Calculated properties

ordered In0.25Ga0.75As0.75Sb0.25 (P3m1, #156)
functional: PET-OMAD-S (machine-learned potential)
remark: without LO-TO splitting
top zone-centre optical mode: 249 cm⁻¹

Hf2Zr4RuSn2 (Amm2)
functional: DFT-r2SCAN
remark: without LO-TO splitting
top zone-centre optical mode: 207 cm⁻¹

Pb2SiGe2 (Cm)
functional: PET-OMAD-S (machine-learned potential)
remark: without LO-TO splitting
top zone-centre optical mode: 343 cm⁻¹

magnesium cobalt arsenide MgCo6As4 (P-6m2, #187)
functional: PET-OMat-S (machine-learned potential)
remark: without LO-TO splitting
top zone-centre optical mode: 313 cm⁻¹